Crystal & Symmetry & System & Functional & Remark & E_form [eV per atom] & measured \\
\hline
AlGa2B3Sb6 & No. 156 & - & PBE+D3(BJ) & - & 0.30 & - \\
Ge3Si2C7 & No. 8 & - & DFT (PBE) & - & 0.71 & - \\
ordered LiIn0.5Ga0.5O2 & No. 12 & - & DFT-LDA & doubtful: it includes the strain energy of another functional's geometry & -2.17 & - \\
Ni6GaSn & P-6m2 & - & r2SCAN meta-GGA & doubtful: it includes the strain energy of another functional's geometry & -0.18 & - \\
CSi2N4 & No. 11 & - & DFT (PBEsol) & - & -0.53 & - \\
ZnRb2SeSO6 & No. 166 & - & LAK & doubtful: it includes the strain energy of another functional's geometry & -1.66 & - \\
Zn2Ba3As4 & No. 12 & - & PET-OMat-S (machine-learned potential) & - & -0.85 & - \\
Ba2ZrTiO6 & P4mm & started as Cm & MACE-MPA-0 (machine-learned potential) & - & -3.30 & - \\
TaNbN2 & P-6 & - & PW91 & doubtful: it includes the strain energy of another functional's geometry & -1.21 & - \\
Al3B3N4P2 & No. 156 & - & TPSS & doubtful: it includes the strain energy of another functional's geometry & -0.13 & - \\
NbWSe4 & No. 164 & - & PBE+D3(BJ) & - & -0.69 & - \\
Pb3Y & No. 221 & - & r2SCAN+rVV10 & - & -0.40 & formation enthalpy -112.1 kJ/mol (direct isoperibol calorimetry) \\
ZrVRuSi2 & I-4m2 & - & SevenNet-0 (machine-learned potential) & - & -0.72 & - \\
CuSbTe2 (copper antimony ditelluride) & No. 156 & - & PET-OMat-S (machine-learned potential) & - & 0.08 & - \\
ordered In0.75Ga0.25Te0.5Se0.5 & No. 22 & - & PET-OMat-S (machine-learned potential) & - & -0.33 & - \\
TaZnYSrO6 & No. 216 & - & MACE-MPA-0 (machine-learned potential) & - & -2.74 & - \\
Al5Mo3 & No. 123 & - & DFT (PBEsol) & doubtful: it includes the strain energy of another functional's geometry & -0.12 & - \\
Al2B4N5As & No. 156 & - & MACE-MPA-0 (machine-learned potential) & doubtful: it includes the strain energy of another functional's geometry & -0.34 & - \\
ordered K1.5Na1.5Cu3As2 & No. 8 & - & DFT (PBEsol) & - & -0.25 & - \\
ordered SrHf0.5Ti0.5O3 & No. 12 & - & DFT (PBEsol) & - & -3.39 & - \\
InBAl2As4 & No. 6 & - & PET-OMat-S+D3(BJ) (machine-learned potential) & - & -0.11 & - \\
ordered W0.25Mo0.75N & No. 42 & - & DFT (PBE) & - & -0.34 & - \\
CuAuO & No. 67 & - & MACE-MPA-0 (machine-learned potential) & doubtful: it relaxed to a cell whose proportions differ from the given one's by over 8% & -0.26 & - \\
Co3Al5 & Pm & - & r2SCAN meta-GGA & doubtful: it includes the strain energy of another functional's geometry & -0.25 & - \\
ordered Sn0.5Si0.5O2 & No. 164 & - & SevenNet-l3i5 (machine-learned potential) & - & -1.84 & - \\
Ga3AlPBi3 & No. 8 & - & DFT (PBE) & - & -0.04 & - \\
NiPtTa2Si4 & No. 6 & - & revPBE & doubtful: it includes the strain energy of another functional's geometry & -0.39 & - \\
Na2MnNb2O7 & Cmcm & - & PBE+U & - & -2.60 & - \\
GaB5N5P & No. 156 & - & PET-OMat-S (machine-learned potential) & doubtful: it includes the strain energy of another functional's geometry & -0.34 & - \\
ordered ZrS0.5SeTe0.5 & No. 156 & - & DFT-LDA & doubtful: it includes the strain energy of another functional's geometry & -1.15 & - \\
TaSi4C5 & No. 8 & - & DFT (PBEsol) & doubtful: it includes the strain energy of another functional's geometry & -0.08 & - \\
Ta11MgSi8 & No. 83 & - & DFT (PBE) & - & -0.52 & - \\